At the SevenNet-l3i5 (machine-learned potential) level, NbMoNi6 (space group P-6m2) ((1,1) superlattice) shows a formation energy from the elements of -0.19 eV per atom.